Relaxed structures from a DFT study of the etch step *GaBr + HBr(g) → *GaBr-Br + H (on 1 As), where Br is shared with Ga (HBr splitting its H-Br bond; once the site has reacted with 1 HBr) on bare GaAs(110)

They can include metastable forms, forms that only their symmetry keeps from distorting, and reference structures, such as a clean host or a free molecule. Many lattices were held, and may come from another functional. Learned potentials proposed many of the starting structures, and made any amorphous part.

A slab (30 As, 2 Br, 30 Ga and 2 H atoms), relaxed in r2SCAN+rVV10 with the first 24 atoms held:
64
Lattice="11.9803 0 0 0 11.2952 0 0 0 25" pbc="T T F"
As 1.997 1.584 6
As 5.99 1.583 6.001
As 9.984 1.584 6
As 1.997 7.231 6
As 5.99 7.231 6
As 9.984 7.231 6
Ga 0 0.397 6.671
Ga 3.993 0.396 6.671
Ga 7.987 0.396 6.671
Ga 0 6.044 6.671
Ga 3.993 6.044 6.671
Ga 7.987 6.044 6.671
Ga 1.996 2.787 8.159
Ga 5.99 2.787 8.159
Ga 9.984 2.787 8.159
As 0 4.211 8.239
As 3.993 4.21 8.239
As 7.987 4.21 8.239
Ga 1.997 8.434 8.158
Ga 5.99 8.434 8.159
Ga 9.984 8.434 8.158
As 0 9.858 8.238
As 3.993 9.858 8.238
As 7.987 9.858 8.238
As 2.026 1.381 10.193
As 5.957 1.38 10.193
As 9.982 1.415 10.232
Ga 0.002 5.668 10.226
Ga 3.987 5.697 10.2
Ga 7.974 5.666 10.225
As 9.978 7.083 10.219
Ga 0.005 11.29 10.24
Ga 7.979 11.292 10.238
As 1.993 7.117 10.256
As 5.984 7.116 10.256
Ga 3.99 11.154 10.356
Ga 2.012 2.874 12.111
Ga 5.973 2.872 12.112
As 7.994 4.235 12.225
As 11.965 4.232 12.223
As 3.992 4.27 12.179
As 0.043 9.782 12.202
As 7.932 9.785 12.201
Ga 9.978 2.796 12.265
Ga 9.975 8.414 12.295
Ga 2.171 8.458 12.367
Ga 5.806 8.457 12.366
As 3.989 10.08 12.531
Ga 8.146 0.23 13.796
Ga 11.807 0.229 13.794
Ga 0.02 6.078 13.804
Ga 7.948 6.079 13.807
Ga 3.984 5.829 14.049
As 1.853 1.563 14.215
As 6.119 1.564 14.22
As 9.978 1.603 14.502
As 2.016 7.204 14.496
As 5.953 7.205 14.498
As 9.975 7.236 14.458
H 1.206 2.639 15.064
H 6.766 2.639 15.071
Ga 3.983 1.588 15.424
Br 3.983 4.016 16.023
Br 3.981 0.422 17.393

A slab (30 As, 2 Br, 30 Ga and 2 H atoms), relaxed in r2SCAN+rVV10 with the first 24 atoms held:
64
Lattice="11.9803 0 0 0 11.2952 0 0 0 25" pbc="T T F"
As 1.997 1.584 6
As 5.99 1.583 6.001
As 9.984 1.584 6
As 1.997 7.231 6
As 5.99 7.231 6
As 9.984 7.231 6
Ga 0 0.397 6.671
Ga 3.993 0.396 6.671
Ga 7.987 0.396 6.671
Ga 0 6.044 6.671
Ga 3.993 6.044 6.671
Ga 7.987 6.044 6.671
Ga 1.996 2.787 8.159
Ga 5.99 2.787 8.159
Ga 9.984 2.787 8.159
As 0 4.211 8.239
As 3.993 4.21 8.239
As 7.987 4.21 8.239
Ga 1.997 8.434 8.158
Ga 5.99 8.434 8.159
Ga 9.984 8.434 8.158
As 0 9.858 8.238
As 3.993 9.858 8.238
As 7.987 9.858 8.238
As 1.992 1.427 10.222
As 5.986 1.405 10.208
As 9.992 1.426 10.237
Ga 11.975 5.645 10.234
Ga 3.991 5.663 10.228
Ga 7.992 5.657 10.236
As 1.988 7.088 10.238
As 5.992 7.097 10.246
As 9.991 7.09 10.235
Ga 8.002 11.292 10.232
Ga 0.005 11.277 10.257
Ga 3.974 11.28 10.253
Ga 5.984 2.853 12.18
As 3.974 4.22 12.212
As 8.006 4.209 12.23
As 11.975 4.198 12.215
As 8.002 9.829 12.218
Ga 1.991 2.77 12.285
Ga 9.99 2.763 12.316
Ga 1.986 8.435 12.319
Ga 5.959 8.441 12.34
Ga 10.03 8.435 12.315
As 0.015 9.905 12.281
As 3.971 9.885 12.26
Ga 8.188 0.307 13.815
Ga 3.991 6.041 13.796
Ga 11.973 6.024 13.791
Ga 7.985 6.051 13.793
Ga 3.756 0.138 14.139
Ga 0.051 0.3 14.063
As 5.975 1.302 14.115
As 10.02 1.629 14.523
As 1.979 1.722 14.461
As 1.988 7.198 14.467
As 5.989 7.22 14.489
As 9.984 7.224 14.473
H 6.09 2.248 15.289
Br 0.251 10.117 16.228
H 1.828 10.115 16.229
Br 3.729 10.115 16.205

A slab (30 As, 2 Br, 30 Ga and 2 H atoms), relaxed in r2SCAN+rVV10 with the first 24 atoms held:
64
Lattice="11.9803 0 0 0 11.2952 0 0 0 25" pbc="T T F"
As 1.997 1.584 6
As 5.99 1.583 6.001
As 9.984 1.584 6
As 1.997 7.231 6
As 5.99 7.231 6
As 9.984 7.231 6
Ga 0 0.397 6.671
Ga 3.993 0.396 6.671
Ga 7.987 0.396 6.671
Ga 0 6.044 6.671
Ga 3.993 6.044 6.671
Ga 7.987 6.044 6.671
Ga 1.996 2.787 8.159
Ga 5.99 2.787 8.159
Ga 9.984 2.787 8.159
As 0 4.211 8.239
As 3.993 4.21 8.239
As 7.987 4.21 8.239
Ga 1.997 8.434 8.158
Ga 5.99 8.434 8.159
Ga 9.984 8.434 8.158
As 0 9.858 8.238
As 3.993 9.858 8.238
As 7.987 9.858 8.238
As 1.996 1.43 10.23
As 5.981 1.412 10.207
As 9.989 1.427 10.235
Ga 0 5.641 10.239
Ga 3.984 5.657 10.235
Ga 7.988 5.661 10.231
As 1.988 7.089 10.237
As 5.985 7.094 10.248
As 9.992 7.084 10.23
Ga 0.006 11.284 10.245
Ga 7.994 11.294 10.232
Ga 3.975 11.275 10.261
Ga 5.982 2.862 12.18
As 0.006 4.201 12.227
As 3.965 4.222 12.233
As 8.001 4.222 12.225
As 7.989 9.826 12.211
Ga 1.995 2.751 12.317
Ga 9.987 2.787 12.298
Ga 2.011 8.432 12.321
Ga 5.948 8.433 12.347
Ga 10.003 8.426 12.307
As 0.009 9.867 12.255
As 3.978 9.892 12.275
Ga 8.164 0.315 13.797
Ga 0.029 0.415 13.826
Ga 11.976 6.036 13.796
Ga 3.98 6.051 13.821
Ga 7.98 6.055 13.799
As 5.974 1.326 14.1
Ga 3.798 0.077 14.221
As 10.017 1.622 14.503
As 1.971 1.651 14.5
As 1.978 7.229 14.484
As 5.989 7.223 14.5
As 9.983 7.233 14.471
H 6.113 2.253 15.284
Br 4.011 10.146 16.237
H 4.222 0.96 17.306
Br 4.405 2.315 17.783

A slab (30 As, 2 Br, 30 Ga and 2 H atoms), relaxed in r2SCAN+rVV10 with the first 24 atoms held:
64
Lattice="11.9803 0 0 0 11.2952 0 0 0 25" pbc="T T F"
As 1.997 1.584 6
As 5.99 1.583 6.001
As 9.984 1.584 6
As 1.997 7.231 6
As 5.99 7.231 6
As 9.984 7.231 6
Ga 0 0.397 6.671
Ga 3.993 0.396 6.671
Ga 7.987 0.396 6.671
Ga 0 6.044 6.671
Ga 3.993 6.044 6.671
Ga 7.987 6.044 6.671
Ga 1.996 2.787 8.159
Ga 5.99 2.787 8.159
Ga 9.984 2.787 8.159
As 0 4.211 8.239
As 3.993 4.21 8.239
As 7.987 4.21 8.239
Ga 1.997 8.434 8.158
Ga 5.99 8.434 8.159
Ga 9.984 8.434 8.158
As 0 9.858 8.238
As 3.993 9.858 8.238
As 7.987 9.858 8.238
As 2 1.419 10.217
As 5.985 1.417 10.215
As 9.984 1.433 10.241
Ga 0 5.643 10.243
Ga 7.984 5.643 10.241
Ga 3.992 5.661 10.234
As 1.991 7.088 10.238
As 5.994 7.089 10.238
As 9.983 7.068 10.22
Ga 7.993 11.294 10.233
Ga 11.976 11.293 10.234
Ga 3.991 11.271 10.267
Ga 2.038 2.891 12.178
Ga 5.946 2.884 12.178
As 0.006 9.813 12.196
As 7.975 9.815 12.197
Ga 9.983 2.793 12.302
As 7.989 4.222 12.26
As 11.973 4.226 12.263
As 3.994 4.32 12.257
Ga 9.979 8.403 12.292
As 3.99 9.85 12.263
Ga 2.028 8.373 12.364
Ga 5.952 8.373 12.366
Ga 8.151 0.277 13.8
Ga 11.826 0.273 13.802
Ga 0.02 6.085 13.833
Ga 7.952 6.082 13.831
As 5.996 1.347 14.116
As 1.993 1.353 14.112
Ga 3.988 5.817 14.233
Ga 3.99 11.217 14.277
As 9.989 1.608 14.532
As 1.996 7.243 14.514
As 5.98 7.242 14.516
As 9.976 7.248 14.463
H 1.871 2.228 15.332
H 6.108 2.234 15.328
Br 3.986 4.235 16.016
Br 3.981 10.161 16.329
